Computed values

Formula  Space group  Case  Functional  Remark  Result
YCuNiB2C  I-4m2  -  SevenNet-l3i5 (machine-learned potential)  -  elastic tensor component C44 39.53 GPa; Poisson's ratio (Voigt–Reuss–Hill average) 0.353; longitudinal wave velocity of the polycrystalline aggregate 6.115 km s⁻¹; transverse sound velocity vt of the polycrystalline aggregate 2.912 km s⁻¹; elastic Debye temperature θD 436.4 K
VNiGa2  P4/mmm  -  PET-OMat-S (machine-learned potential)  -  elastic tensor component C44 92.14 GPa; Poisson's ratio (Voigt–Reuss–Hill average) 0.322; longitudinal wave velocity of the polycrystalline aggregate 5.348 km s⁻¹; transverse sound velocity vt of the polycrystalline aggregate 2.743 km s⁻¹; elastic Debye temperature θD 386.7 K
ordered In0.4Ga0.6N  Imm2  -  PET-MAD-S 1.6 (machine-learned potential)  without LO-TO splitting  ω_max(Γ) 677 1/cm
Sc3RuPt2  P4/mmm  -  DFT-HSE06  doubtful: it includes the strain energy of another functional's geometry  ΔEf -1.24 eV per atom
TaTiSi  I4/mmm  -  HSE03  -  atomic volume 15.5 Å³/atom
ordered In0.5Ga0.5Se  Pmn2_1  -  DFT-PBEsol  -  electron effective mass 0.17 m0
BaPt4Cd  F-43m  -  DFT-HSE06  without LO-TO splitting  ω_max(Γ) 198 1/cm
Hg5Zn2S7  I-4m2  -  PET-OMat-S (machine-learned potential)  -  softest optical mode frequency at q = 0 (negative if unstable) 21.48 1/cm; average κL at 300 K 1.256 W m⁻¹ K⁻¹; κph(300 K) perpendicular to the c axis 1.483 W m⁻¹ K⁻¹; lattice thermal conductivity (κxx + κyy + κzz)/3 at 300 K with one isotope per element 1.265 W m⁻¹ K⁻¹
Pt3Pd  Cmmm  -  AM05  -  D(E) averaged from about 0.2 eV below to about 0.2 eV above EF 1.819 states/eV per atom; average electron speed at the Fermi level 3.304 10⁵ m/s
wurtzite InP  P63mc  +1.5% uniaxial strain along [1-100], other dimensions held  SCAN+rVV10  -  strain energy Es 1.441 meV/atom; uniaxial stress σ (positive in tension) 1.607 GPa
ordered Ba2SnSe0.5S3.5  P1  -  DFT-PBEsol  doubtful: the cells may differ in a second way, such as a distortion that only some of them made, so their differences needn't come from the stated change  total (electronic + ionic) dielectric constant 13.4
ZrAuAl  P6_3mc  -  DFT-PBEsol  -  ΔEf -0.68 eV per atom